{"formula": "Cu2CaSrAs2", "sg": "P-3m1", "xc": "LDA", "calculated band gap [eV]": 0.0}
{"formula": "RuPN", "sg": "P21/c", "xc": "N12", "density of states within about 0.4 eV of the Fermi level [states/eV per atom]": 0.368}
{"formula": "C5H4As2O3Se2", "sg": "P-1", "case": "under 2 GPa pressure", "xc": "HSE06+D3", "density [g/cm³]": 3.142, "mean distance to the nearest neighbour [Å]": 1.426, "mean distance from the As site to its 2 nearest neighbours [Å]": 1.512}
{"formula": "Cd2Cu2Ca3P4", "sg": "P-3m1", "xc": "PBEsol", "remark": "without LO-TO splitting", "highest zone-center phonon [cm⁻¹]": 284}
{"formula": "In2WOF5", "sg": "I4mm", "case": "under 6 GPa pressure", "xc": "r²SCAN", "density of states within about 0.2 eV of the Fermi level [states/eV per atom]": 0.595}
{"formula": "ZnMgPb2S4", "sg": "Pmmm", "xc": "r²SCAN", "formation energy [eV per atom]": -0.7}
{"formula": "ZnAg2Ba2O2S2", "sg": "I4/mmm", "xc": "LDA", "volume [Å³ per atom]": 18}
{"formula": "CBr4N2S3", "sg": "Pna21", "case": "at 2 GPa", "xc": "r²SCAN+D3(BJ)", "electron effective mass [electron masses]": 3.85}
{"formula": "plutonium diselenide", "sg": "P4/nmm", "case": "biaxially strained by +1.5% in the (001) plane, cell otherwise fixed", "xc": "PBEsol", "magnetic moment [μB per atom]": 1.6}
{"formula": "CoTa2", "sg": "I4/mcm", "case": "uniaxial [001] strain of -0.8%", "xc": "PET-OMAD-S (machine-learned potential)", "energy relative to the unstrained cell [meV/atom]": 0.663, "uniaxial stress, positive in tension [GPa]": -1.783}
{"formula": "Ga4BPAs4", "sg": "Imm2", "xc": "PBE0", "calculated band gap [eV]": 1.7}
{"formula": "CoTiGe", "sg": "P-62m", "case": "uniaxial [0001] strain of +0.8%", "xc": "PBEsol", "density of states within about 0.2 eV of the Fermi level [states/eV per atom]": 0.801, "spin polarisation near the Fermi level [%]": 2.99, "largest spin moment on one atom [μB]": 0.066, "energy relative to the unstrained cell [meV/atom]": 0.442, "uniaxial stress, positive in tension [GPa]": 1.398}
{"formula": "Cd3Ag3Mg2", "sg": "P-6m2", "xc": "PET-OMAD-S (machine-learned potential)", "lowest optical phonon at the zone centre (negative if imaginary) [cm⁻¹]": 82.36}
{"formula": "Ni2MnRhSe8", "sg": "C2/m", "case": "under 1 GPa pressure", "xc": "rVV10", "remark": "not the ground state", "volume [Å³ per atom]": 20}
{"formula": "Al4RuCo5WTi", "sg": "Pmmm", "xc": "MACE-MPA-0 (machine-learned potential)", "formation energy [eV per atom]": -0.4}
{"formula": "Al3PtW2", "sg": "R-3m", "xc": "HSEsol+SOC", "density of states within about 0.2 eV of the Fermi level [states/eV per atom]": 0.385}
{"formula": "RuKO3", "sg": "Pm-3m", "xc": "MACE-MPA-0 (machine-learned potential)", "volume [Å³ per atom]": 12}
{"formula": "LuHBrI", "sg": "P-3m1", "xc": "LDA", "formation energy [eV per atom]": -1.6}
{"formula": "AsSeCl", "sg": "P21/m", "xc": "r²SCAN+D3(BJ)", "hole mass (harmonic mean over directions) [m_e]": 1.156, "shear modulus (Hill average) [GPa]": 11.44, "Young's modulus (Hill average) [GPa]": 29.57, "median energy of the optical transitions [eV]": 4.286, "Poisson's ratio (Hill average)": 0.293}
{"formula": "VHfO4", "sg": "I-4m2", "case": "lattice parameters set to HfSnO4 values", "xc": "r²SCAN+rVV10", "magnetic moment [μB per atom]": 0.2}
{"formula": "U2Ni2In", "sg": "P4/mbm", "xc": "PBEsol", "density of states within about 0.2 eV of the Fermi level [states/eV per atom]": 2.390, "spin polarisation near the Fermi level [%]": 69.00, "largest spin moment on one atom [μB]": 1.013}
{"formula": "Au2Sb3", "sg": "P63/mmc", "case": "lattice parameters set to Au2Bi3 values", "xc": "mBEEF", "calculated band gap [eV]": 0.0}
{"formula": "Ni6PdIr2Fe3", "sg": "Pmm2", "case": "biaxial ε∥ = -1.2%, (001) plane", "xc": "HSE06", "magnetic moment [μB per atom]": 1.4}
{"formula": "Co3FeSc2", "sg": "R-3m", "xc": "MACE-MPA-0 (machine-learned potential)", "remark": "without LO-TO splitting", "highest zone-center phonon [cm⁻¹]": 291}
{"formula": "Ag4Au", "sg": "I4/m", "xc": "HSE06", "formation energy [eV per atom]": 0.0}
{"formula": "SnIn2PbO6", "sg": "R-3", "xc": "SevenNet-0 (machine-learned potential)", "volume [Å³ per atom]": 16}
{"formula": "Ir2RuTiSi5", "sg": "P3m1", "xc": "PBEsol", "volume [Å³ per atom]": 15}
{"formula": "PdV2Si2", "sg": "P4/mbm", "xc": "r²SCAN", "lattice constant a [Å]": 6.257, "lattice constant c [Å]": 3.404, "density [g/cm³]": 6.590, "mean distance to the nearest neighbour [Å]": 2.401, "shortest distance from Pd to its first shell of neighbours [Å]": 2.450, "longest distance from Pd to its first shell of neighbours [Å]": 2.450}
{"formula": "Sn3Pb3S2Se4", "sg": "P-3m1", "xc": "PET-OMat-S (machine-learned potential)", "elastic constant C44 [GPa]": 39.36, "Poisson's ratio (Hill average)": 0.286, "longitudinal speed of sound in a polycrystal [km/s]": 3.430, "transverse speed of sound in a polycrystal [km/s]": 1.877, "elastic Debye temperature [K]": 205.4}
{"formula": "MnCuSrGe2", "sg": "I-4m2", "case": "uniaxial [001] strain of +2%", "xc": "HSE06", "density of states within about 0.2 eV of the Fermi level [states/eV per atom]": 0.232, "spin polarisation near the Fermi level [%]": 21.40, "largest spin moment on one atom [μB]": 4.280}
{"formula": "ordered Sb2Se0.5Te2.5", "sg": "Imm2", "xc": "SevenNet-l3i5 (machine-learned potential)", "volume [Å³ per atom]": 31}
{"formula": "Mn8V", "sg": "I4/mmm", "xc": "PET-OMat-S (machine-learned potential)", "elastic constant C11 [GPa]": 125.6, "elastic constant C12 [GPa]": 137.7, "elastic constant C13 [GPa]": 106.9, "elastic constant C33 [GPa]": 150.6, "elastic constant C44 [GPa]": 110.0}